SrGeV2O8 [P-3] / r2SCAN / elastic constant (C11): 73.0 GPa / elastic constant (C12): -9.0 GPa / elastic constant (C13): 38.1 GPa / elastic constant (C33): 112 GPa / elastic constant (C44): 43.7 GPa / elastic constant (C14): 9.7 GPa
NbCoNiRu [Pmmm] / r2SCAN / elastic constant (C44): 146 GPa / elastic constant (C55): 164 GPa / elastic constant (C66): 144 GPa
C14H11DyN2O11 [P-1, #2] / r2SCAN+rVV10 / elastic constant (C45): 0.8 GPa / elastic constant (C46): 0.8 GPa / elastic constant (C56): -6.4 GPa
tetragonal Mo<sub>7</sub>Nb [No. 123] / r2SCAN / elastic constant (C11): 411 GPa / elastic constant (C12): 218 GPa / elastic constant (C13): 152 GPa / elastic constant (C33): 473 GPa / elastic constant (C44): 96.8 GPa / elastic constant (C66): 161 GPa
monoclinic Sn<sub>4</sub>Al<sub>2</sub>Y<sub>3</sub> [No. 12] / r2SCAN / elastic constant (C46): 5.0 GPa
gypsum (CaSO<sub>4</sub>·2H<sub>2</sub>O) / r2SCAN+rVV10 / elastic constant (C46): 0.1 GPa
monoclinic Al<sub>2</sub>BaGeO<sub>6</sub> [No. 15] / r2SCAN / elastic constant (C44): 36.5 GPa / elastic constant (C55): 42.1 GPa / elastic constant (C66): 45.2 GPa / elastic constant (C15): 9.6 GPa / elastic constant (C25): 3.1 GPa / elastic constant (C35): 4.4 GPa
orthorhombic Zn<sub>3</sub>Pt<sub>3</sub>Pd<sub>2</sub> [No. 71] / r2SCAN / elastic constant (C44): 92.5 GPa / elastic constant (C55): 80.0 GPa / elastic constant (C66): 68.2 GPa
triclinic C<sub>13</sub>H<sub>11</sub>CuN<sub>3</sub>O<sub>5</sub>S [No. 1] / r2SCAN+rVV10 / elastic constant (C44): 6.3 GPa / elastic constant (C55): 3.8 GPa / elastic constant (C66): 6.4 GPa / elastic constant (C14): -0.9 GPa / elastic constant (C15): -0.2 GPa / elastic constant (C16): 0.1 GPa
monoclinic Al<sub>4</sub>Y<sub>5</sub> [No. 12] / r2SCAN / elastic constant (C44): 60.2 GPa / elastic constant (C55): 31.8 GPa / elastic constant (C66): 47.9 GPa / elastic constant (C15): -10.6 GPa / elastic constant (C25): 5.5 GPa / elastic constant (C35): -13.7 GPa
orthorhombic Zr<sub>2</sub>Te [No. 62] / r2SCAN / elastic constant (C11): 174 GPa / elastic constant (C12): 84.8 GPa / elastic constant (C13): 73.6 GPa / elastic constant (C22): 151 GPa / elastic constant (C23): 88.6 GPa / elastic constant (C33): 178 GPa
Sc2Ir [Fd-3m] / r2SCAN / elastic constant (C11): 141 GPa / elastic constant (C12): 114 GPa / elastic constant (C44): 45.7 GPa
Ta2Si2O8(SO4) [Cc] / r2SCAN / elastic constant (C46): -12.4 GPa
Au2CuSn [R3m] / r2SCAN / elastic constant (C11): 124 GPa / elastic constant (C12): 93.5 GPa / elastic constant (C13): 87.0 GPa / elastic constant (C33): 124 GPa / elastic constant (C44): 7.2 GPa / elastic constant (C14): -9.0 GPa
Ca5Al2P6 [Pbam] / r2SCAN / elastic constant (C44): 40.7 GPa / elastic constant (C55): 39.1 GPa / elastic constant (C66): 42.8 GPa
monoclinic Sr<sub>4</sub>NaSb<sub>3</sub>O<sub>12</sub> [No. 14] / r2SCAN / elastic constant (C44): 71.4 GPa / elastic constant (C55): 56.6 GPa / elastic constant (C66): 69.5 GPa / elastic constant (C15): -4.0 GPa / elastic constant (C25): -9.1 GPa / elastic constant (C35): -1.9 GPa
monoclinic Al<sub>2</sub>ZnY<sub>2</sub> [No. 12] / r2SCAN / elastic constant (C44): 68.1 GPa / elastic constant (C55): 45.5 GPa / elastic constant (C66): 55.3 GPa / elastic constant (C15): 4.4 GPa / elastic constant (C25): 0.1 GPa / elastic constant (C35): 2.1 GPa
Sr2(Se2O5)(SeO3) [P-1] / r2SCAN / elastic constant (C11): 68.1 GPa / elastic constant (C12): 17.4 GPa / elastic constant (C13): 29.2 GPa / elastic constant (C22): 37.0 GPa / elastic constant (C23): 19.0 GPa / elastic constant (C33): 70.0 GPa
cubic Ge<sub>19</sub>P<sub>4</sub>Br<sub>4</sub> [No. 218] / r2SCAN / elastic constant (C11): 148 GPa / elastic constant (C12): 39.9 GPa / elastic constant (C44): 61.3 GPa
monoclinic Y<sub>4</sub>La<sub>3</sub>S<sub>8</sub> [No. 12] / r2SCAN / elastic constant (C11): 186 GPa / elastic constant (C12): 23.1 GPa / elastic constant (C13): 24.6 GPa / elastic constant (C22): 183 GPa / elastic constant (C23): 26.4 GPa / elastic constant (C33): 182 GPa
monoclinic ZnAgSr<sub>2</sub> [No. 11] / r2SCAN / elastic constant (C44): 13.1 GPa / elastic constant (C55): 10.7 GPa / elastic constant (C66): 15.3 GPa / elastic constant (C15): 3.9 GPa / elastic constant (C25): 1.0 GPa / elastic constant (C35): -3.0 GPa
Co2InSnO6 [R3] / r2SCAN+U / elastic constant (C15): -0.3 GPa
Li2SrCeF8 [I-4] / r2SCAN / elastic constant (C11): 94.5 GPa / elastic constant (C12): 48.5 GPa / elastic constant (C13): 53.7 GPa / elastic constant (C33): 127 GPa / elastic constant (C44): 28.7 GPa / elastic constant (C66): 23.1 GPa
monoclinic Pb<sub>2</sub>NiP<sub>2</sub>O<sub>8</sub> [No. 14] / r2SCAN+U / elastic constant (C46): 1.3 GPa